r²SCAN on HSE06 geometries predicts that Al_Y in cubic Y2O3 [Ia-3, no. 206] (charge +2, spin 1, on the Y site with 6 O at a mean 2.28 Å, about C2 symmetry, nucleus: Y with 6 O at 2.24 to 2.37 Å, 4.96 Å from the atom with the most spin, mean of 2 alike) (remark: the isotropic part lacks core polarization) has a ⁸⁹Y Fermi contact coupling a_iso of -0.17 MHz and an Y-89 axial HFCC b (A∥ = a_iso + 2b) of -0.49 MHz.